Within DFT-r2SCAN, a Zn_i^× center in SrZn4Ge3 (P4/mmm, tetragonal) (relative to the pure elements, supercell of 32 atoms) is found to have an E_form of 1.51 eV.
A He_i^× center in HfAuAl (P31m, trigonal) (relative to the pure elements, supercell of 27 atoms) was studied in vdW-DF-cx (remark: doubtful: it includes the strain energy of another functional's geometry), where its E_form equals 2.67 eV.
A Vac_F^× center in NaBiF6 (R-3, rhombohedral) (relative to the pure elements, supercell of 32 atoms) was studied in DFT (LDA) (remark: doubtful: it includes the strain energy of another functional's geometry), where its E_form equals 2.34 eV.
Within DFT-HSE06, a Vac_O^× center (3-fold site) in Cs4Sb2O5 (Cm, monoclinic) (relative to the pure elements, supercell of 44 atoms) (remark: doubtful: it includes the strain energy of another functional's geometry) is found to have an E_form of 3.26 eV.
A neutral Au vacancy (site 3 of 3) in TaAu5 (P4/mmm) (24-atom cell, Au-rich) was studied in r²SCAN-L (remark: doubtful: it includes the strain energy of another functional's geometry), where its E_form equals 1.42 eV.
A Vac_Ni^× center (next to 4 Ni and 8 Pt) in NiPt (C2/m, monoclinic) (supercell size: 32 atoms, chemical potential limit: Ni-rich) was studied in DFT-PBEsol (remark: doubtful: it relaxed to a cell whose proportions differ from the given one's by over 8%), where its E_form equals 1.40 eV.
Within DFT-r2SCAN, a Vac_Pb^× center in LiZrRhPb (F-43m, cubic) (relative to the pure elements, supercell of 32 atoms) is found to have an E_form of 4.17 eV.
A neutral Pd vacancy in PtPd2Cu9 (P4/mmm) (48-atom cell, from the pure elements) was studied in DFT-r2SCAN, where its E_form equals 1.86 eV.
A N_i^× center in YScInN3 (P2/m, monoclinic) (relative to the pure elements, supercell of 24 atoms) was studied in SevenNet-0 (machine-learned potential), where its E_form equals 1.40 eV.
Within SevenNet-0 (machine-learned potential), a Vac_Cu^× center in CuIn2Se3Cl (P1, triclinic) (relative to the pure elements, supercell of 35 atoms) is found to have an E_form of 0.58 eV.
Within DFT-r2SCAN, a neutral As vacancy (site 4 of 4) in In3Al3As4Sb2 (Cm) (36-atom cell, from the pure elements) (remark: doubtful) is found to have an E_form of 2.87 eV.
Within DFT-HSE06, a Vac_Si^× center in Ti2SiAs3 (P-4m2, tetragonal) (relative to the pure elements, supercell of 24 atoms) (remark: doubtful: it includes the strain energy of another functional's geometry) is found to have an E_form of -0.10 eV.